DFT results

According to r2SCAN+rVV10, with faces that a learned potential relaxed and DFT didn't, EuCd2Sb2 in P-3m1, #164 (face: (0 0 1)) has a nanoparticle formation energy ΔEf at a size of 5 nm, using slab models relaxed only with a machine-learned interatomic potential of -0.500 eV atom⁻¹. According to r²SCAN, EuTmCuS3 in Cmcm, #63 has an elongation of the Wulff shape of 1.06, an equilibrium crystal shape (ECS) flatness of 1.15, a dominant facet family's share of the equilibrium crystal shape (ECS) area of 45 %, an area-weighted mean surface energy from the Wulff construction of 0.63 J m⁻², a ΔEf (5 nm particle) of -1.831 eV atom⁻¹ and an ECS sphericity of 0.87. At the r²SCAN level, a Cd2GeS4(001) slab in I-4, #82 shows an E_vac − E_VBM (semilocal DFT) of 6.09 eV and an EA (semi-local DFT) of 3.91 eV. According to HSE06 with charge correction, and PBE+U band edges corrected to HSE06, As in Al9Ga27N36 has an energy level above the valence-band maximum (VBM) of 0.7247 eV and an Eem of 2.73 eV. At the r2SCAN+D4 level, WOS2 in Pmn21 shows an enthalpy of formation of -0.8 eV atom⁻¹. At the optB86b-vdW level, Sc2CCl2 in R-3m, #166 shows an enthalpy of formation of -1.8 eV atom⁻¹. According to r2SCAN+rVV10, 1T-NiTe2 in P-3m1 has a theoretical density of 7.68 g/cc, a cohesive energy Ec of 3.55 eV atom⁻¹ and a N(EF) of 0.52 per eV per atom. In experiments on it, the density is 7.73 g/cm³ (melonite, calculated from X-ray cell). According to r²SCAN, Lu4Pd3 in I-43d, #220 has a theoretical density of 10.87 g/cc, a formation energy with respect to competing phases of 64 meV/atom, a cohesive energy Ec of 4.99 eV atom⁻¹ and a N(EF) of 0.52 per eV per atom.